Experiment gives unstrained TiGe2 (Fddd) a band gap of 0 eV (metallic, no gap). r2SCAN+D3(BJ)-ATM predicts that C54 TiGe2 (Fddd) (+2% biaxial strain in the (100) plane, other dimensions held) has a computed band gap of 0.00 eV. evGW0@r2SCAN gives rhombohedral ordered AlP0.25As0.75 (R3m) a computed band gap of 2.05 eV. HSE gives tetragonal LaSc2Ga3 (P4/mmm) ((001)-plane biaxial strain: +0.8%) a computed band gap of 0.00 eV. PBEsol+D3(BJ) predicts that hexagonal cadmium nitride (Cd3N2) (P63/mmc) has a computed band gap of 0.00 eV. HSE gives anti-K2NiF4-type Ca4Bi2O a computed band gap of 1.48 eV. SCAN+rVV10 predicts that orthorhombic Nb3WSn2 (Amm2) has a computed band gap of 0.00 eV. B1WC predicts that monoclinic CsRbK2I4 (P2/m) (under 1 GPa pressure) has a computed band gap of 4.97 eV. optB88-vdW predicts that tetragonal ScRuZn2 (I4/mmm) has a computed band gap of 0.00 eV.